First-principles data

[B2GP-PLYP-D3(BJ)//ωB97X-D3(BJ)] gas-phase dissociation InCpCl2 → InCl2 + Cp (remark: not checked against measurements): 0 K bond dissociation energy = 2.31 eV
[r²SCAN with HSE06 band edges] cuprite dicopper oxide, ruthenium incorporated on the copper sublattice (Ru(Cu)) (remark: spin-orbit coupling matters here, and is left out; less sure for a partly filled d or f shell): (0/1+) defect level above the top of the valence band = 1.00 eV, (0/1+) defect level below the bottom of the conduction band = 1.03 eV, (1−/0) defect level above the top of the valence band = 1.74 eV, (1−/0) defect level below the bottom of the conduction band = 0.29 eV
[r2SCAN] W(110)/m-HfO2(010)/W(110) MIM structure with 5.6 added oxygen atoms per nm², W atom (bonded to 1 Cl at 2.58 Å and 10 W at 2.59 to 3.21 Å; bonded to the added Cl; in the electrode's outer plane) at Cl on O's site (2.1 Å into the monoclinic HfO2(010) from the electrode's outer plane) in a stack (remark: one small model of the interface; includes a wider rearrangement of the stack; atoms move off their sites): ground-state atoms-in-molecules (AIM) charge on W = 0.05 e
[PBEsol] an O vacancy in a stack of amorphous SiO2 between Pt(111) electrodes, 1.5 Å from the electrode's outer plane at interface 1, at a site bonded to 2 Pt + 1 Si, 9.9×10¹³ per cm² (remark: one site in one model): number of electrons transferred from the defect to the electrode (Bader) = 0.96
[r²SCAN+rVV10] a-Al2O3 (7.2 OH/nm²), butylphosphonic acid adsorbed, 1.11 nm² periodic slab model (remark: one patch of a glass that a learned potential made; the slab has a lower form): shortest adsorbate–surface O–Al distance (O of the adsorbate, Al of the surface) = 1.85 Å, shortest adsorbate–surface H–O distance (H of the adsorbate, O of the surface) = 1.35 Å, shortest adsorbate–surface O–H distance (O of the adsorbate, H of the surface) = 1.85 Å, maximum O-H bond elongation upon adsorption = 15 %, net Bader charge of the adsorbed molecule = -0.11 e
[binary-encounter-Bethe (BEB) theory on Hartree-Fock orbitals with an ωB97M-V threshold] gaseous WCl3Br2, name: dibromotrichlorotungsten (remark: not checked against measurements; its ionization threshold is unsure; Hartree-Fock's electronic state may differ from DFT's): σ_ion (total, electron impact, 70 eV) = 20.2 Å², σ_ion (total, electron impact, 100 eV) = 19.3 Å², σ_ion (total, electron impact, 200 eV) = 15.0 Å², σ_ion (total, electron impact, 500 eV) = 8.61 Å², σ_ion (total, electron impact, 1000 eV) = 5.17 Å²
[PBEsol ΔSCF on r²SCAN+rVV10 geometries] bare Ge(100), with buckled dimers (p(2×2)), Cl atom (in Cl3Hf; bonded to Hf, and to Ge of the surface) of the adsorbed product of the step HfCl4 → HfCl3* + Cl*, coverage 0.78 per nm² (remark: its lab check passed, but had no case like this; the product may have lower forms): Cl 2p3/2 binding energy (referenced to the vacuum level of the adsorbate-free surface, calibrated to one measured line) = 204.11 eV
[RPBE//rev-vdW-DF2] MoO(OH)Cl2* → MoO2Cl2* + H* on the Si-terminated (10-11) surface of hexagonal MoSi2: activation energy from the adsorbed reactant = 0.72 eV
[r²SCAN+rVV10] SiO2 (amorphous), one CO2 molecule, at the TS, bottleneck of one cell, ring = 9 Si + 9 O, d(bottleneck center–nearest atom) = 2.4 Å in the unperturbed host, guest–host d_min = 2.53 Å for C···O (remark: a learned potential made the glass): 7th highest harmonic vibrational wavenumber of the guest in the rigid glass = 80 cm⁻¹, 8th highest harmonic vibrational wavenumber of the guest in the rigid glass = 60 cm⁻¹
[rev-vdW-DF2] reaction TiCpCl3* → Ti(cyclo[CCHCHCHCH])Cl3* + H* on Al-terminated Al3Ti(110) (remark: this method missed its lab check): activation energy from the adsorbed reactant = 1.00 eV, TS energy vs. gas-phase reactant = 0.08 eV
[r²SCAN+rVV10] vacancy–impurity pair (Al vacancy, O on the N site) at the 180° (21-30) domain wall in wurtzite-phase AlN, kinked IDB*, kink spacing 2½ cells, migrating by kink motion, charge state -2, defect at fractional coordinates (0.333, 0.667, 0) and (0.333, 0.667, -0.5) of the nonpolar parent cell, one defect per 82 Å² of wall (remark: not checked against measurements; the defect partly reverses its neighbours; a well on the path isn't counted; uncorrected for its images' field, which can attract the wall): overall activation energy for the domain wall to cross the defect, easier direction = 1.431 eV, overall activation energy for the domain wall to cross the defect, harder direction = 2.181 eV
[r2SCAN] In-Ga-Zn oxide (amorphous, 1:1:2 metal atomic ratio), O atom (bonded to 1 In, 1 Ga and 2 Zn; 3.02 Å from the defect) at an O vacancy holding one H (charge -1; as H on metal; the missing O was bonded to 1 In, 1 Ga and 2 Zn; nearest metals Zn at 1.9 Å, Zn at 1.9 Å, In at 2.5 Å, Ga at 2.9 Å and In at 3.4 Å) (remark: such values missed their lab check; a learned potential made the glass; it may ionize in a larger cell; metals trap two of the electrons, and in HSE06 such forms are almost never as stable as charge +1; includes a lasting rearrangement of the glass): ¹⁷O C_Q = 3.44 MHz, quadrupole asymmetry parameter η = 0.42
[HSE06] P42/nmc-phase HfO2 whose cation sites are 6.25% Cd and whose O sites are 3.12% vacant, the vacancies compensating the dopant, stress-free, Hf30Cd2O62 SQS supercell, one configuration (remark: the same calculation in r2SCAN+rVV10 missed its lab check; the tetragonal cell is distorted, and is tetragonal only on average): mean static k value at fixed strain = 27.8, minimum principal value of the static relative permittivity tensor at fixed strain = 23.5, intermediate principal static dielectric constant (strain-clamped) = 27.8, largest principal static relative permittivity ε^S = 32.2
[r²SCAN + Boltzmann transport] fcc Ir(111) with one surface Ir vacancy per cell, surface area per cell: 102 Å² (remark: this method missed its lab check): diffusivity of surface scattering, 1 - p (0 if perfectly specular) = 0.691, resistivity size-effect coefficient per surface, Δρ × t, thick-film limit = 4.05 μΩ cm nm, per-defect diffuse scattering cross section = 19.0 Å², added resistivity × thickness versus the clean surface, scaled to one defect per nm² = 1.11 μΩ cm nm
[RPBE ΔSCF on r²SCAN+rVV10 geometries] bare (110) face of NiAl, Br atom (in Br3Si; bonded to Si; one of 2 alike) of reacted SiBr4 (split into Br3Si (on Al and Ni) and Br (on Al and Ni)), coverage = 1.08/nm2 (remark: its lab check passed, but had no case like this; other products may be lower): Br 3d5/2 core-electron binding energy (CEBE) from EF on a scale anchored to one measured line = 69.28 eV
[HSE06] N occupying the oxygen site in amorphous 2:1:1 In-Ga-Zn oxide, O site originally coordinated by two Zn (1.99, 2.02 Å) and two In (2.15, 2.17 Å), Fermi level at the CBM, relative to ½N2 and ½O2 (remark: a learned potential made the glass; not checked against measurements, and a related check on crystals missed; a single hole may be bound too weakly; one site in one model): formation energy in charge state 0 = 4.93 eV
[r²SCAN+rVV10] polar orthorhombic (Pca21) Hf0.5Zr0.5O2 with Ge on 6.25% of the cation sites, (001) film at +2% biaxial strain, one quasi-random Hf15Zr15Ge2O64 cell, uniform polarization reversal through the tetragonal structure (remark: not checked against measurements; the path passes a structure below both polar states; the tetragonal structure is distorted): ferroelectric switching barrier = 12.6 meV per formula unit
[r²SCAN + transition-state theory with r²SCAN vibrations] orthorhombic yttrium monosilicide (space group Cmcm, orthorhombic), yttrium interstitial (Y(i)) (remark: this method missed its lab check on diffusion in compounds): log10 of the defect diffusion coefficient along the a axis in cm²/s at 300 °C = -8.5
[r²SCAN+rVV10//rev-vdW-DF2] W((CH3)3CN)2(CH3NCH2)(N(CH3)2) adsorbed on W(110) (remark: the same calculation in rev-vdW-DF2 missed its lab check): formation energy taking W(s), CH4(g), NH3(g) and H2(g) as the reference states = 6.00 eV
[PBEsol ΔSCF on HSE06 geometries] Si3N4 on polar GaN surfaces, N atom (bonded to 2 Si at 1.69 Å with an angle of 133°; 1.6 Å into the amorphous Si3N4 from the interface at the N face (000-1) of GaN) in a stack (remark: atoms' shifts narrowly missed their lab check; one small model of the interface; includes this model's interface dipole): N 1s binding energy shift relative to the average inside the GaN layer = -1.08 eV, initial-state contribution to the N 1s core-level shift relative to the mean line inside the GaN = -1.55 eV, N 1s final-state shift vs. the mean BE inside the GaN layer = 0.47 eV
[r2SCAN] low-density non-crystalline InGaZnO4 (mass density 5.53 g/cm³), In atom (neighbours O at 2.06, 2.08, 2.12, 2.21, 2.34 and 2.44 Å; nearest metal Ga at 3.06 Å; 2.89 Å from the defect) at interstitial H (charge 0; as H on metal; nearest metals Zn at 1.8 Å, In at 2.4 Å, Zn at 2.5 Å, In at 2.9 Å and Ga at 3.2 Å) (remark: a learned potential made the glass; this method's Ga and In couplings were 30 to 70% too small in two measured radicals; the isotropic part lacks core polarization; this form is never the stable one in HSE06): isotropic hyperfine interaction with the indium-115 nucleus = -24.6 MHz, smallest-magnitude eigenvalue of the In-115 hyperfine matrix = -23.9 MHz, intermediate-magnitude principal value of the ¹¹⁵In hyperfine tensor = -24.2 MHz, principal hyperfine parameter Aii of ¹¹⁵In (largest in magnitude) = -25.8 MHz
[r2SCAN] In-Ga-Zn oxide (amorphous, 3:1:2 metal atomic ratio), Zn atom (bonded to 4 O; 3.66 Å from the defect) at interstitial H (charge -1; as H on metal; nearest metals In at 1.7 Å, In at 3.1 Å, In at 3.3 Å, Ga at 3.6 Å and Zn at 3.7 Å) (remark: such values missed their lab check; a learned potential made the glass; usually not the lowest form at this charge): ⁶⁷Zn quadrupolar coupling constant C_Q = 27.6 MHz, quadrupole asymmetry parameter η = 0.49
[r²SCAN + Landauer transport] the C54 TiSi2(001) / 4 atomic planes of W2N (fcc metal with ordered N in half of its octahedral holes)(001) / C54 TiSi2(001) junction, listed from the bottom up, matched at 7:8:7 surface cells, strained by up to 2.5%, each crystal's close-packed rows turned from the last one's by 14° then 14°, with a the shortest axis and c the longest (remark: this method missed its lab check on sharp joins of pure metals; an idealized interface; a layer is distorted or partly rebuilt): areal resistance = 4.63 fΩ m², ⟨R⟩, average electron reflection probability = 70.9 %, Landauer conductance per unit cross-sectional area = 0.1533 ×10¹⁵ S/m²
[r²SCAN on r²SCAN+rVV10 geometries] Si0.5Ge0.5(100)-(2×1), with one H on each dimer atom, C atom (in C6H18HfN3; bonded to 3 H and N; one of 6 alike) of the adsorbed product of the step Si-H* + Hf(NMe2)4 → Si-Hf(NMe2)3* + HNMe2, coverage 0.82 per nm² (remark: one random arrangement of the alloy; the product may have lower forms): initial-state Bader charge of C (no core hole) = 0.40 e, Bader atomic charge q(C) in the core-hole final state, hole charge counted = -0.73 e, Bader electron gain ΔN of the adsorbate in response to core ionization (overestimates the transferred charge) = 0.16, range of initial-state C 1s core-level shifts among like atoms (max − min) = 0.24 eV